{"compound": "Ba₅Zn₄Cd₂", "space_group": "#38", "method": "DFT-HSE06", "remark": "doubtful: it includes the strain energy of another functional's geometry", "energy of mixing ΔE_mix (reference states: Ba₅Zn₆ and Ba₅Cd₆, both in space group P6̄m2) [meV atom⁻¹]": -5.522}